Computed values

monoclinic zirconium oxide, Mo_i center / HSE06 / nearest-neighbor Mo-O distance (charge state 0) 2.10 angstrom
anatase titanium(IV) oxide, Mo_i center / r2SCAN (remark: this charge state isn't settled) / nearest-neighbor Mo-O distance (charge state +4) 1.89 angstrom / nearest-neighbor Mo-O distance (charge state +2) 1.95 angstrom
hafnium(IV) silicate (HfSiO4) (I41/amd, no. 141), Mo_Hf center / r2SCAN / nearest-neighbor Mo-O distance (charge state -4) 2.16 angstrom / displacement of Mo from the lattice site in charge state -4 0.58 angstrom
alpha-gallia, Mo_i center / DD-RSH-CAM (remark: this charge state isn't settled) / nearest-neighbor Mo-O distance (charge state +2) 2.10 angstrom
ferroelectric orthorhombic hafnium dioxide, Mo_Hf center / HSE06 / nearest-neighbor Mo-O distance (charge state -4) 2.10 angstrom / displacement of Mo from the lattice site in charge state -4 0.71 angstrom
Pb2ZrTiO6 (R3m), Mo on Ti's site / HSE06 (remark: this charge state isn't settled) / nearest-neighbor Mo-O distance (charge state -4) 2.08 angstrom / displacement of Mo from the lattice site in charge state -4 0.20 angstrom
ferroelectric LiTaO3 (R3c), Mo on Li's site / DD-RSH-CAM / nearest-neighbor Mo-O distance (charge state +5) 1.79 angstrom / displacement of Mo from the lattice site in charge state +5 0.14 angstrom / nearest-neighbor Mo-O distance (charge state +4) 1.79 angstrom / displacement of Mo from the lattice site in charge state +4 0.18 angstrom / nearest-neighbor Mo-O distance (charge state +3) 1.94 angstrom / displacement of Mo from the lattice site in charge state +3 0.18 angstrom
zinc monoxide (ZnO), Mo_Zn center / HSE06 (remark: this charge state isn't settled) / nearest-neighbor Mo-O distance (charge state +4) 1.75 angstrom / displacement of Mo from the lattice site in charge state +4 0.03 angstrom / nearest-neighbor Mo-O distance (charge state +3) 1.79 angstrom / displacement of Mo from the lattice site in charge state +3 0.28 angstrom / nearest-neighbor Mo-O distance (charge state +2) 1.91 angstrom / displacement of Mo from the lattice site in charge state +2 0.18 angstrom